Computed values

[r²SCAN] tetragonal Sc₂MgNi intermetallic (space group P4/mmm): C11 = 134 GPa, C12 = 32.3 GPa, C13 = 54.0 GPa, C33 = 66.9 GPa, C44 = 49.0 GPa, C66 = 22.5 GPa
[r2SCAN+rVV10] triclinic C₃₂H₃₀CoN₂O₁₀ (space group P-1): C24 = -3.9 GPa, C25 = -0.7 GPa, C26 = -2.5 GPa, C34 = -8.2 GPa, C35 = -0.8 GPa, C36 = -4.1 GPa
[r2SCAN+rVV10] monoclinic Ga₃AsTeSe₂ (space group Cm): C11 = 96.1 GPa, C12 = 10.6 GPa, C13 = 21.8 GPa, C22 = 103 GPa, C23 = 30.3 GPa, C33 = 91.5 GPa
[r²SCAN] Ta2Nb5Sn (space group I4/mmm): C11 = 256 GPa, C12 = 125 GPa, C13 = 146 GPa, C33 = 228 GPa, C44 = 55.9 GPa, C66 = 44.8 GPa
[r²SCAN] triclinic silver titanium molybdenum oxide (AgTiMoO₆) (space group P1): C11 = 119 GPa, C12 = 63.6 GPa, C13 = 63.8 GPa, C22 = 242 GPa, C23 = 119 GPa, C33 = 242 GPa
[r²SCAN] orthorhombic barium strontium silicide (BaSrSi) (space group Pnma): C11 = 45.0 GPa, C12 = 15.2 GPa, C13 = 21.6 GPa, C22 = 52.7 GPa, C23 = 21.3 GPa, C33 = 49.3 GPa
[r2SCAN+rVV10] triclinic C₁₂H₁₇ClN₄O (space group P-1): C45 = 0.4 GPa, C46 = 3.0 GPa, C56 = -1.8 GPa
[r²SCAN] La4Ti3O12 (space group P-1): C24 = -3.6 GPa, C25 = 2.4 GPa, C26 = 4.7 GPa, C34 = -8.7 GPa, C35 = 8.2 GPa, C36 = -1.2 GPa
[r²SCAN] orthorhombic Ca₆Pt₅Ag intermetallic (space group Cmmm): C11 = 117 GPa, C12 = 46.7 GPa, C13 = 54.0 GPa, C22 = 115 GPa, C23 = 53.0 GPa, C33 = 109 GPa
[r²SCAN] orthorhombic Hf₄C₃O (space group Cmmm): C11 = 461 GPa, C12 = 113 GPa, C13 = 134 GPa, C22 = 517 GPa, C23 = 107 GPa, C33 = 489 GPa
[r²SCAN] monoclinic Ca₂LaCu₄Ga₂ intermetallic (space group C2/m): C11 = 94.4 GPa, C12 = 37.9 GPa, C13 = 47.0 GPa, C22 = 127 GPa, C23 = 54.5 GPa, C33 = 97.9 GPa
[r²SCAN] gamma-CuMoO₄ (space group P-1): C11 = 233 GPa, C12 = 71.9 GPa, C13 = 103 GPa, C22 = 95.1 GPa, C23 = 75.6 GPa, C33 = 186 GPa
[r²SCAN] SrRhGe3 (space group I4mm): C11 = 143 GPa, C12 = 55.6 GPa, C13 = 64.5 GPa, C33 = 155 GPa, C44 = 39.8 GPa, C66 = 40.2 GPa
[r2SCAN+rVV10] triclinic C₁₆H₁₀CdN₆S₂ (space group P-1): C44 = 10.0 GPa, C55 = 9.9 GPa, C66 = 23.8 GPa, C14 = -6.5 GPa, C15 = 7.2 GPa, C16 = -27.0 GPa
[r²SCAN] orthorhombic V₃Ru₃Ir₂ intermetallic (space group Pmmm): C44 = 188 GPa, C55 = 95.4 GPa, C66 = 162 GPa
[r2SCAN+rVV10] monoclinic potassium titanium sulfide (K₂TiS₃) (space group C2/c): C46 = -0.5 GPa
[r²SCAN] monoclinic Sc₄Pt₂Zn₅ intermetallic (space group P2/m): C46 = -5.6 GPa
[r2SCAN+rVV10] C8H14INO2Si (space group P21): C11 = 20.6 GPa, C12 = 2.7 GPa, C13 = 9.5 GPa, C22 = 21.1 GPa, C23 = 7.1 GPa, C33 = 19.1 GPa
[r²SCAN] orthorhombic KVO₂(SO₄)·H₂O (space group P2₁2₁2₁): C11 = 66.3 GPa, C12 = 17.6 GPa, C13 = 16.7 GPa, C22 = 45.9 GPa, C23 = 21.2 GPa, C33 = 70.3 GPa
[r2SCAN+rVV10] triclinic C₁₂H₁₀ClFN₂O₂ (space group P-1): C44 = 7.4 GPa, C55 = 4.8 GPa, C66 = 4.2 GPa, C14 = -0.3 GPa, C15 = 0.0 GPa, C16 = 0.5 GPa
[r²SCAN] cubic TaNi₄Cu intermetallic (space group F-43m): C11 = 353 GPa, C12 = 174 GPa, C44 = 123 GPa
[r²SCAN] Cu2Ti3O8 (space group C2/m): C46 = 8.0 GPa
[r²SCAN] tetragonal YAg₂ intermetallic (space group I4/mmm): C11 = 103 GPa, C12 = 71.5 GPa, C13 = 64.9 GPa, C33 = 139 GPa, C44 = 31.9 GPa, C66 = 64.3 GPa
[r²SCAN] TaVFe2 (space group P4/mmm): C11 = 227 GPa, C12 = 93.1 GPa, C13 = 109 GPa, C33 = 222 GPa, C44 = 80.0 GPa, C66 = 74.4 GPa